Computed values

Q: What does DFT (r2SCAN) give for Fr2K6Te3Se (Fmm2)?
A: The density is 3.272 g/cm3, the mean nearest-neighbour distance is 3.505 Å, the cell parameter a is 11.77 Å, the length of lattice vector b is 11.82 Å, the length of lattice vector c is 16.68 Å and the ⟨d$_{NN}$⟩ (K site, 10-fold coordination) is 3.935 Å.

Task: estimate the DFT (r2SCAN) result for Sr6Te3S2Se (C2).
Answer: density 4.391 g/cm3, mean nearest-neighbour distance 3.105 Å, cell parameter a 7.885 Å, length of lattice vector b 13.64 Å, length of lattice vector c 7.823 Å and angle β between the conventional lattice vectors a and c 109.0 degrees

Q: What does DFT (r2SCAN) give for YCuPb$_{5}$ (#123)?
A: The density is 10.27 g/cm3, the mean nearest-neighbour distance is 3.042 Å, the cell parameter a is 4.761 Å, the length of lattice vector c is 8.480 Å and the mean first-shell distance ⟨R⟩ for the Pb site is 3.357 Å.

Task: estimate the DFT-PBEsol result for BaSrPd$_{2}$Ge$_{6}$ (#38).
Answer: density 7.013 g/cm3, mean nearest-neighbour distance 2.671 Å, cell parameter a 6.362 Å, length of lattice vector b 6.368 Å, length of lattice vector c 10.21 Å and mean interatomic distance between barium and its 17 nearest neighbouring atoms 3.433 Å

Task: estimate the DFT-PBEsol result for Ba$_{2}$MoZnN (#123).
Answer: density 5.894 g/cm3, mean nearest-neighbour distance 2.613 Å, cell parameter a 5.675 Å, length of lattice vector c 3.936 Å and ⟨d$_{NN}$⟩ (Mo site, 2-fold coordination) 1.968 Å

Task: estimate the DFT (r2SCAN) result for fcc gold (+1.5% uniaxial strain along [001]) (remark: doubtful: the k-mesh, or the interpolation on it, may be too coarse).
Answer: density 18.65 g/cm3 and ⟨ε$_{⊥}$⟩ -0.718 %
In the lab, unstrained Au (native gold, Fm-3m) shows a density of 19.3 g/cm³.

Task: estimate the DFT (r2SCAN) result for ZnO (P63mc).
Answer: density 5.725 g/cm3, mean nearest-neighbour distance 1.971 Å, cell parameter a 3.226 Å, length of lattice vector c 10.47 Å and ⟨d$_{NN}$⟩ (Zn site, 4-fold coordination) 1.972 Å
When ZnO (zincite, P63mc) is measured, the density is 5.67 g/cm³.

Q: What does DFT (r2SCAN) give for GeS2 (Pnnm)?
A: The density is 3.407 g/cm3, the mean nearest-neighbour distance is 2.292 Å, the cell parameter a is 5.103 Å, the length of lattice vector b is 6.580 Å, the length of lattice vector c is 3.969 Å and the ⟨d$_{NN}$⟩ (Ge site, 6-fold coordination) is 2.737 Å.
In experiments on GeS2 (phase not stated), the density is 2.94 g/cm³ (287 K).

Q: What does DFT (r2SCAN) give for Sn$_{3}$HfO$_{8}$ (#65)?
A: The density is 7.497 g/cm3, the mean nearest-neighbour distance is 2.064 Å, the cell parameter a is 6.752 Å, the length of lattice vector b is 6.775 Å, the length of lattice vector c is 6.417 Å and the ⟨d$_{NN}$⟩ (Hf site, 6-fold coordination) is 2.082 Å.

Q: What does DFT (r2SCAN) give for CaV2Ga4 (I4/mmm)?
A: The density is 6.151 g/cm3, the mean nearest-neighbour distance is 2.661 Å, the cell parameter a is 6.645 Å, the length of lattice vector c is 5.146 Å and the ⟨d$_{NN}$⟩ (Ca site, 4-fold coordination) is 2.813 Å.

Task: estimate the DFT (r2SCAN) result for ZnHfPtPd (#216).
Answer: density 14.04 g/cm3, mean nearest-neighbour distance 2.756 Å, cell parameter a 6.365 Å and ⟨d$_{NN}$⟩ (Zn site, 8-fold coordination) 2.756 Å

Q: What does DFT (r2SCAN) give for BeHg$_{4}$Te$_{5}$ (#82)?
A: The density is 7.443 g/cm3, the mean nearest-neighbour distance is 2.650 Å, the cell parameter a is 10.06 Å, the length of lattice vector c is 6.393 Å and the mean interatomic distance between mercury and its 4 nearest neighbouring atoms is 2.843 Å.

Task: estimate the DFT (r2SCAN) result for CrNi$_{4}$ (#87).
Answer: density 9.082 g/cm3, mean nearest-neighbour distance 2.438 Å, cell parameter a 5.521 Å, length of lattice vector c 3.441 Å and ⟨d$_{NN}$⟩ (Cr site, 12-fold coordination) 2.452 Å

Task: estimate the hybrid DFT (HSE06) result for Rb$_{2}$NbMnF$_{6}$ (#225).
Answer: density 4.420 g/cm3, mean nearest-neighbour distance 2.316 Å, cell parameter a 8.664 Å and ⟨d$_{NN}$⟩ (Nb site, 6-fold coordination) 2.215 Å

Task: estimate the DFT (r2SCAN) result for ZrNbMoPd (F-43m).
Answer: density 9.194 g/cm3, mean nearest-neighbour distance 2.830 Å, cell parameter a 6.536 Å and ⟨d$_{NN}$⟩ (Pd site, 8-fold coordination) 2.830 Å

Q: What does DFT (r2SCAN) give for TiWC (I41md)?
A: The density is 10.80 g/cm3, the mean nearest-neighbour distance is 2.064 Å, the cell parameter a is 6.260 Å, the length of lattice vector c is 7.649 Å and the ⟨d$_{NN}$⟩ (W site, 3-fold coordination) is 2.122 Å.